DFT results

| crystal | symmetry | theory | result |
|---|---|---|---|
| tetragonal rubidium (Rb) | I4_1/amd | r2SCAN | C_abs/V of a small sphere in water (400–700 nm) 29 μm²/μm³; C_abs/V of a small sphere in water (700–1350 nm) 74 μm²/μm³ |
| monoclinic niobium triselenide (NbSe3) | P2_1/m | r²SCAN+rVV10 | C11 56.7 GPa; C12 18.6 GPa; C13 25.8 GPa; C22 162 GPa; C23 23.1 GPa; C33 92.6 GPa |
| hexagonal Ga3Ru2NiSc3 | P-62m | r2SCAN | absorptive part of the interband relative permittivity at 0.5 eV 84; absorptive part of the interband relative permittivity at 0.75 eV 72; absorptive part of the interband relative permittivity at 1 eV 47; absorptive part of the interband relative permittivity at 1.25 eV 27; absorptive part of the interband relative permittivity at 1.5 eV 19; absorptive part of the interband relative permittivity at 2 eV 18 |
| monoclinic LiCuSO5H | P2_1/m | r²SCAN+U | magnetic moment on the copper atom 0.74 μB |